Computed values

r2SCAN+D3(BJ) gives MgSn5O6 (P4mm, #99) (-1% (001) biaxial strain) a strain normal to the (001) plane of 0.908 %.
DFT-LDA gives Cd8S6TeSe (Pm, #6) an electron effective mass of 0.08 electron masses.
MACE-MPA-0 (machine-learned potential) predicts that La2PdCuO6 (R-3) (+1% biaxial strain in the (0001) plane) has a volume of 13 Å³ per atom.
TASK gives MgVO3 (Cmcm) (+1.6% biaxial strain in the (100) plane) a magnetic moment of 0.2 μB per atom.